Calculated properties

With DFT (PBEsol), we obtain for Sn₂GeTe₃ in C2/c, No. 15 a V/N of 29.1 Å³/atom.

With WC, we obtain for TiPtIn in P63/mmc an electronic DOS in a window of about ±0.2 eV centered on the Fermi energy of 0.694 states/eV per atom.

With BLYP, we obtain for AgCd2GaO4 in C2 (remark: doubtful: it includes the strain energy of another functional's geometry) a ΔE relative to the I4̄2m configuration of 17.19 meV/atom.

With MACE-MPA-0 (machine-learned potential), we obtain for CsZrI₃ in P6₃/mmc, No. 194 a lowest optical phonon frequency at Γ (imaginary shown as negative) of -33.12 cm^-1.

Calculations on FeGaAl in I4mm, No. 107 (pressure: 6 GPa) with HSE06 hybrid DFT yield a V/N of 12.0 Å³/atom.

With r²SCAN+D3(BJ), we obtain for C2H6Hg in P21/c (at 1 GPa) (remark: doubtful) a b-axis lattice constant of 7.613 angstrom and a c lattice constant of 6.968 angstrom.

With vdW-DF-C09, we obtain for InAl₂B₂Sb₄P in Imm2, No. 44 (remark: doubtful) an electron effective mass of 0.19 m_e.

With AM05, we obtain for TiNb₂NiCu₆ in P4mm, No. 99 an electronic DOS in a window of about ±0.2 eV centered on the Fermi energy of 0.823 states/eV per atom.